First-principles data

1. monoclinic InGa₅P₃As₃ (space group Pm), sulfur substitutional on phosphorus (SP) (next to 3 Ga and 1 In), 1-in-6 replacement: DFT (LDA) (remark: doubtful: it includes the strain energy of another functional's geometry) ΔE_sub -0.1 eV
2. zincblende niobium nitride (110), d_slab = 8.4 Å: DFT (r2SCAN) vacuum work function 4.2 eV; vs lab value: NbN (phase not stated): work function 3.92 eV